L12 Pt3Ag in Pm-3m, -1% uniaxial strain along [110] by PET-OMAD-S (machine-learned potential) → strain energy E_s 0.909 meV per atom, longitudinal stress in uniaxial tension (+) or compression (−) -1.982 GPa
MgGa6Al in P4/mmm, at 10 GPa by OFR2 → volume 15.2 A^3/atom
Zr3Ni3Al2Ga in Amm2 by GGA-PBEsol → reflectance R at λ = 589 nm 59.01 %, real part of the complex refractive index at 589 nm 3.694, imaginary part of the refractive index at 589 nm 3.743, real part of the complex refractive index at 193 nm 1.434, imaginary part of the refractive index at 193 nm 2.042
FeCuBi2O6 in R3 by PET-OMat-S (machine-learned potential) (remark: not the ground state) → stiffness matrix element C44 49.84 GPa, ν (Hill average) 0.292, polycrystalline longitudinal sound velocity 4.532 km/s, shear sound speed (polycrystalline) 2.456 km/s, Debye temperature from elastic constants 351.8 K
ordered Ba0.5Sr0.5ZrO3 in R3m, at 5 GPa by MACE-MPA-0 (machine-learned potential) → volume 14.7 A^3/atom
BaZn2Al in Cmcm by BEEF-vdW → computed band gap E_g 0.00 eV
C7H8N4Te in P21, -3% biaxial strain in the (010) plane by LAK (remark: doubtful) → CBM effective mass 4.37 m_e
V2GaB in P63/mmc by r²SCAN → heat of formation -0.41 eV per atom
Al6BAs7 in R3m by HSE → lattice parameter along the a axis 3.930 Å, unit cell dimension c 67.78 Å, crystal density 3.831 g/cm³, average nearest-neighbor distance ⟨d_NN⟩ 2.371 Å, shortest Al–neighbor distance in the first coordination shell 2.426 Å, distance from Al to its farthest first-shell neighbor 2.464 Å
SrLaAsSe in P2/m by r²SCAN → total-energy difference E − E(ordered R3m) 17.64 meV per atom
C2H6Cl5SeTa in Cmc21, at 1 GPa by HSE06+D3 → distance from H to its farthest first-shell neighbor 1.087 Å, volume change -9.010 %
ScTaO4 in Cmmm, +1% uniaxial strain along [010] by SevenNet-0 (machine-learned potential) → volume 12.3 A^3/atom